According to optB88-vdW, Sc5InN6 (P2/m, monoclinic) has an effective mass of electrons of 0.28 m₀.

According to PBE+D3(BJ), ZrSnAs2I2 (P2/m, monoclinic) ((100)-plane biaxial strain: +3%, cell clamped out of plane) has a ⟨dNN⟩ of 2.793 Å, a d_min(Zr–first shell) of 2.721 Å and a d_max from Zr to its first coordination shell of 2.932 Å.

At the DFT-LDA level, Ti4GeSi3 (R3, rhombohedral) shows a volume per atom of 14.7 Å^3/atom.

According to r2SCAN meta-GGA, Hf2Ge (I4/mcm, tetragonal) ((100)-plane biaxial strain: +3%, cell clamped out of plane) has a density of electronic states g(E) within roughly 0.2 eV on either side of the Fermi level of 0.368 states/eV per atom and a mean biaxial stress (tension positive) of 9.128 GPa.

According to GGA-PBEsol, SrLaGaO4 (I4mm) (-1.5% biaxial strain in the (100) plane) has a low-frequency dielectric constant of 29.0. Measurements on unstrained SrLaGaO4 (I4/mmm) find a static permittivity of 22 (300 K, at 10 GHz).

According to GW (G₀W₀@LDA), LiBeP (P4/nmm, tetragonal) ((001)-plane biaxial strain: +1.5%, cell clamped out of plane) has a calculated lowest direct band-gap energy E_dir of 2.439 eV.

According to PBE+D3(BJ), Al4TeSe2S (P3m1, trigonal) ((0001)-plane biaxial strain: +1.5%, cell clamped out of plane) has a calculated band gap Eg of 0.97 eV.

According to GFN1-xTB (tight binding), GeSi15 (Amm2, orthorhombic) ((010) in-plane biaxial strain of -1.6%) has a volume per atom of 21.7 Å^3/atom.

According to HSE06@PBE, a nanosheet of PbCl2 has a CBM depth below vacuum of 3.94 eV.

According to r2SCAN meta-GGA, chlorargyrite (AgCl) (initially in the B1 phase) has a lattice parameter a of 5.545 Å, a D_calc of 5.583 g/cm³, a ⟨dNN⟩ of 2.773 Å and a shortest Ag nearest-neighbor distance of 2.773 Å. As measured, it has a = 5.558 Å (rock salt) and a density of 5.5 g/cm³ (specific gravity).

At the r2SCAN meta-GGA level, TiTaCSi (R3m, rhombohedral) (6 GPa) shows a density of electronic states g(E) within roughly 0.2 eV on either side of the Fermi level of 0.524 states/eV per atom and an avg. Fermi velocity vF of 4.836 10⁵ m/s.

According to GGA-PBE, RbCd4As3 (R-3m, rhombohedral) ((0001) in-plane biaxial strain of -1%) (remark: doubtful) has a density of electronic states g(E) within roughly 0.2 eV on either side of the Fermi level of 0.032 states/eV per atom.